Simulation summary

When triclinic CuGa$_6$Sb$_7$Te$_8$Cl$_{24}$ in P$\bar{1}$, #2 is calculated with HSE, the theoretical energy band gap is 1.96 eV.

When YScNiRu in P4mm is calculated with r²SCAN, the ε$_2$ at 0.5 eV excluding the intraband (Drude) term is 107, the ε$_2$ at 0.75 eV excluding the intraband (Drude) term is 72, the ε$_2$ at 1 eV excluding the intraband (Drude) term is 42, the ε$_2$ at 1.25 eV excluding the intraband (Drude) term is 24, the ε$_2$ at 1.5 eV excluding the intraband (Drude) term is 19 and the ε$_2$ at 2 eV excluding the intraband (Drude) term is 13.

When tetragonal ordered Ta$_{0.8}$Nb$_{0.2}$Ru in P4/mmm, #123 is calculated with r²SCAN, the mean atoms-in-molecules (AIM) basin volume for Ta is 13.2 Å^3, the mean atoms-in-molecules (AIM) basin volume for Nb is 14.8 Å^3 and the mean atoms-in-molecules (AIM) basin volume for Ru is 18.1 Å^3.

When trigonal BaHgPaBr$_6$ in P$\bar{3}$1c, #163 is calculated with r2SCAN+rVV10 shifted to the HSE06 gap, the ordinary index n$_o$ at 589 nm (E ⊥ c) is 1.83 and the refractive index at 589 nm for light polarized along c is 1.81.

We ran r2SCAN+rVV10 on tetragonal CsAgCdTe$_2$ in I$\bar{4}$m2, #119 and found that its theoretical minimum vertical band gap in the presence of SOC is 1.25 eV.

When antiperovskite Mg$_3$PN is calculated with r²SCAN, the mean net atomic charge of Mg from Bader analysis is 1.67 e, the mean net atomic charge of P from Bader analysis is -2.48 e and the mean net atomic charge of N from Bader analysis is -2.54 e.

We ran r2SCAN+rVV10 on triclinic SrB$_2$O(OH)$_6$·2H$_2$O in P$\bar{1}$, #2 and found that its average volume per atom is 8.2 Å³ per atom.

When tetragonal CaYB$_{12}$ in P4/mmm, #123 is calculated with r²SCAN, the ħω_p (intraband, unscreened) is 3.95 eV, the minimum unscreened ħω_p over polarizations is 3.29 eV, the energy of the lowest plasmon mode is 1.53 eV, the energy width of the transparent range above the plasmon is 0.91 eV, the solar absorptance at zero transmittance is 59 % and the luminous transmittance T$_{lum}$ for a 10 nm thin film is 81 %.